DFT results

* CuRhTe₄ [P2/m]: r2SCAN density 7.28 g/cm^3, formation energy ΔE_cp relative to the most competing phases 7 meV/atom, E_coh per atom 3.33 eV/atom, density of states at the Fermi level 0.30 per eV per atom